DFT results

a single Rh adatom on Rh(111) with Ti in a quarter of its top layer by RPBE (remark: the same calculation in r2SCAN+rVV10 missed its lab check on metal adatoms; the added element's arrangement is assumed) => adsorption energy from the free atom (negative if bound) -4.312 eV
pre-reactive complex for gas-phase ligand exchange between MoO2Cl2 and AlH3 to form MoH(O)2Cl and AlH2Cl, singlet by r²SCAN-D4//ωB97X-D3(BJ) (remark: not checked against measurements) => enthalpy at 298 K relative to the separated reactants -119.6 kJ/mol
Os2Al3 (#139) by TASK (remark: not checked against measurements) => product ρλ of resistivity and mean free path (constant mean free path, along a) 12.3 ×10⁻¹⁶ Ω m², product ρλ of resistivity and mean free path (constant mean free path, along c) 44.0 ×10⁻¹⁶ Ω m², product ρλ of resistivity and mean free path (constant mean free path, averaged over directions) 16.2 ×10⁻¹⁶ Ω m²
B substituting for Si at the Σ5 (310)[001] symmetric tilt grain boundary in fluorite CoSi2, 1.12 solute atoms per nm² by DFT-r2SCAN (remark: not checked against measurements; a lower structure may exist) => segregation energy from the same sort of site in bulk CoSi2 (negative if bound) (most stable site) -1.99 eV
electron-impact ion-pair formation from gas-phase PtH2 giving PtH⁺ and H⁻ by r²SCAN-D4//ωB97X-D3(BJ) (remark: not checked against measurements) => thermochemical threshold energy at 0 K 11.98 eV
amorphous WO3 with 4.1 OH per nm² (a model of tungsten's native oxide) versus amorphous SiO2 with 4.1 OH per nm², initial uptake of MoCl5 after the inhibitor bis(dimethylamino)dimethylsilane (100 Pa; a full layer wherever it stays), precursor at 10 Pa by transition-state theory on r²SCAN+rVV10 (no better than guessing on published processes) (remark: this method missed its lab check on sticking probabilities; first steps on ideal surfaces, not a film's selectivity; one patch of a glass that a learned potential made; the slab has a lower form; this approach missed its lab check on selectivity; uptake on oxidised W may be too high) => log10 of the uptake rate on oxidised W over that on SiO2 (250 °C) 6.3
gas-phase reaction AsH2Ph → AsH + C6H6 by transition-state theory on PBE0-D3(BJ) (remark: not checked against measurements; the products need a change of spin) => log10 of the high-pressure rate constant in s⁻¹ (200 °C) -7.2, log10 of the high-pressure rate constant in s⁻¹ (300 °C) -3.6, log10 of the high-pressure rate constant in s⁻¹ (400 °C) -1.0
gaseous MnH(CO), name: carbonylhydridomanganese by ωB97X-D3(BJ) => Mn-H distance 1.677 Å, Mn-C distance 1.956 Å, C-Mn-H angle 180 degrees
gas-phase dissociative electron attachment e⁻ + ZnMe(NHtBu) → Zn(NHtBu) + CH3⁻ by B2GP-PLYP-D3(BJ)//ωB97X-D3(BJ) (remark: not checked against measurements) => thermochemical threshold energy at 0 K 3.22 eV
low-density amorphous structure of InGaZnO4 at 5.53 grams per cubic centimetre, Ga atom (bonded to 4 O; 3.78 Å from the defect) at interstitial H (charge +1; as a hydroxyl; nearest metals In at 2.6 Å, In at 2.6 Å, Zn at 2.8 Å, Ga at 3.0 Å and Ga at 3.0 Å) by DFT-r2SCAN (remark: such values missed their lab check; a learned potential made the glass) => quadrupole coupling C_Q of ⁷¹Ga -24.7 MHz, field-gradient asymmetry η 0.50
gaseous Mn(MeCp)(CO)3, name: tricarbonyl(methylcyclopentadienyl)manganese by ωB97M-V//ωB97X-D3(BJ) (remark: not checked against measurements; the double hybrid and the other functionals disagree; a structure keeps a stray imaginary mode; the ion is at best metastable; a dipole-bound anion wouldn't show in this basis) => adiabatic electron affinity -0.16 eV
Si dangling bond, Si_3 backbonds, near the SiO2/Si0.75Ge0.25(001) interface with Si0.75Ge0.25 pseudomorphic to Si, 0.8 Å into the Si0.75Ge0.25 from interface 2, total charge 0, reaction: Si• + H2O → Si-OH + H by r²SCAN+rVV10 (remark: one path at one site in one model; the bonds that change differ from those named; the released atom ends up bonded, not free; the reactants have a lower arrangement; not checked against measurements) => forward barrier 0.88 eV, reaction energy (final less initial state) -0.05 eV
monoclinic hafnium oxide, O_{i}-O_{i} complex, charge +1, at a 3-fold site of O, C1 symmetry, local vibrational mode: the highest of 2 by HSE06 at r²SCAN's lattice (remark: its lab check passed, but had no case like this) => harmonic wavenumber 1063 cm-1
(100) silicon with a 2×1 dimer reconstruction and every dimer atom singly F-terminated, etch step (*O)2(*SiF)SiF + HF(g) → (*O)2SiF2 + *SiHF (HF breaking the Si-Si dimer bond; O inserted in two of its back bonds), 1.18 nm² cell by rev-vdW-DF2//r²SCAN+rVV10 (remark: r2SCAN+rVV10 missed its lab check on barriers) => activation barrier (from the adsorbed state) 1.50 eV, transition-state energy (relative to the separated reactants) 1.24 eV, reverse barrier 3.12 eV, overall barrier (largest rise from any state to a later one) 1.50 eV
gas-phase reaction Sc2(N(CH3)2)6 → 2 Sc(N(CH3)2)3 by ωB97M-V//PBE0-D3(BJ) (remark: not checked against measurements) => dissociation enthalpy at 298 K 254.1 kJ/mol
gas-phase reaction RuCp(dmpd) + H2 → RuCpH + Hdmpd, dmpd: 2,4-dimethylpentadienyl by transition-state theory on ωB97M(2)//PBE0-D3(BJ) (remark: not checked against measurements; the saddle lies below the separated products; oxidative addition wasn't searched) => log10 of the rate per molecule in s⁻¹ under 100 Pa of the co-reactant (200 °C) -22.1, log10 of the rate per molecule in s⁻¹ under 100 Pa of the co-reactant (300 °C) -16.3, log10 of the rate per molecule in s⁻¹ under 100 Pa of the co-reactant (400 °C) -12.2